| Crystal | System | Theory | Energy of zero-point vibrations [eV] |
|---|---|---|---|
| gaseous Ru(O)H2⁺ | quartet, rearranged, cation of: dihydridooxoruthenium | ωB97X-D3(BJ) | 0.507 |